First-principles data

Calculations on a surface O atom (bonded to H and 2 La, and to Al of the adsorbate; donating an H bond to O; 0.2 Å above the adsorbate-free surface's top heavy atom) beside the adsorbed product of the step O-H* + AlMe2Cl → O-AlMeCl* + CH4 on hydroxylated hexagonal La2O3(0001) surface at a coverage of 10.0 OH nm⁻² (θ = 0.83 nm⁻²) with PBEsol ΔSCF on r2SCAN+rVV10 geometries (remark: its lab check passed, but had no case like this; one of several forms of this termination; the surface is metastable, as it has a lower form; the product may have lower forms; a little less sure, as it converged slowly) yield an O 1s binding energy (referenced to the vacuum level of the adsorbate-free surface, calibrated to one measured line) of 535.19 eV.
Calculations on an O atom (in CH2O; bonded to C, and to 2 Ta of the surface) of the adsorbed product of the step OMe* → H2C=O* + H* (earlier: OMe is adsorbed alone) on bare Ta(110) (coverage 0.81 per nm²) with PBEsol ΔSCF on r2SCAN+rVV10 geometries (remark: the product may have lower forms) yield an O 1s core-level binding energy (CLBE, Fermi-level reference, aligned to one measured peak) of 531.69 eV.
With PBEsol ΔSCF on r2SCAN+rVV10 geometries, we obtain for a surface O atom (bonded to 3 Ti, and to C of the adsorbate; 0.1 Å above the adsorbate-free surface's top heavy atom) beside intact adsorbed CF2 on TiN(111), with a full layer of O in the places of the next N, and H on one O in three (coverage 1.08 per nm²) (remark: its lab check passed, but had no case like this; an idealized termination; at best metastable, as a reacted form is lower) an O 1s core-level binding energy (CLBE, Fermi-level reference, aligned to one measured peak) of 532.51 eV.
With LAK ΔSCF on r2SCAN geometries, we obtain for an O atom (bonded to 2 Hf at 2.15 to 2.17 Å and 3 Ti at 2.15 to 2.42 Å; 3.1 Å from the defect's centre; 1.4 Å outside the electrode's outer plane) at interstitial N (1.4 Å outside the electrode's outer plane) in a stack of monoclinic HfO2(001) sandwiched between TiN(111) electrodes (remark: atoms' shifts narrowly missed their lab check; one small model of the interface; the oxide's binding energies are probably too high) an O 1s XPS peak position in binding energy (E_F = 0, calibrated to one measured peak) of 531.76 eV.